Simulation summary

| Compound | Symmetry | Case | Functional | Remark | Result | expt. |
|---|---|---|---|---|---|---|
| tetragonal MgMnPd$_6$(100) slab | I4mm, No. 107 | 9.7 Å slab | PBEsol | - | mean distance to the closest neighbouring atom 2.687 Å; film thickness (nucleus to nucleus) 7.825 Å; shortest interatomic distance d$_{min}$ 2.639 Å | - |
| rhombohedral Bi$_2$SSe$_2$ | R3m, No. 160 | - | rVV10 | - | calculated energy gap 0.38 eV | - |
| monoclinic Cs$_2$KInF$_4$ | Cm, No. 8 | - | PET-MAD-S 1.6+D3(BJ) (machine-learned potential) | - | polycrystalline transverse sound velocity 1.365 km s⁻¹; Debye temperature from elastic constants 157.5 K | - |
| TaRuPtPd | Pmmm | neutral Pd vacancy, 32-atom cell, from the pure elements | r2SCAN+D3(BJ)-ATM | - | E$_f$ 2.42 eV | - |
| rhombohedral thallium tin trichloride | R$\bar{3}$, No. 148 | neutral missing Sn atom, supercell size: 30 atoms, reference: pure elements | LDA | doubtful: it includes the strain energy of another functional's geometry | E$_f$ 1.17 eV | - |
| monoclinic CsCr$_5$S$_8$ | C2/m, No. 12 | neutral missing Cr atom (site 3 of 3), supercell size: 28 atoms, reference: pure elements | vdW-DF-cx | not the ground state; doubtful: it includes the strain energy of another functional's geometry | E$_f$ 2.72 eV | - |
| tetragonal Fe$_6$Pt$_3$PdNi$_2$ | P4/mmm, No. 123 | substitutional Cr impurity at the Fe site (site 1 of 3), 8.33% Cr doping | PBEsol | doubtful | density of electronic states g(E) within roughly 0.4 eV on either side of the Fermi level 0.845 states/eV per atom; spin polarization ratio near the Fermi energy -46.56 %; net spin magnetic moment per cell 32.57 Bohr magnetons; highest spin moment of any atom 2.908 Bohr magnetons | - |
| cubic MgY$_3$N | Pm$\bar{3}$m, No. 221 | neutral missing Y atom, supercell size: 40 atoms, reference: pure elements | vdW-DF3-opt2 | doubtful: it includes the strain energy of another functional's geometry | E$_f$ 2.56 eV | - |
| rhombohedral Sc$_4$RhNi$_2$ | R$\bar{3}$m, No. 166 | neutral Ni self-interstitial, 28-atom host supercell | PBEsol | - | density of electronic states g(E) within roughly 0.4 eV on either side of the Fermi level 0.661 states/eV per atom | - |
| monoclinic SrZrAs$_2$O$_8$ | C2/m, No. 12 | - | PBEsol | - | volume 15.1 Å³/atom | - |
| modified-fluorite ruthenium dioxide | - | - | PBEsol | - | E$_f$ -1.08 eV per atom | RuO2 (P42/mnm): formation enthalpy -72.8 kcal/mol (298 K) |
| orthorhombic ordered PbS$_{0.75}$Se$_{0.25}$ | Cmmm, No. 65 | - | r2SCAN | - | lattice parameter along the a axis 8.522 Å; lattice constant b 24.11 Å; length of lattice vector c 4.260 Å | - |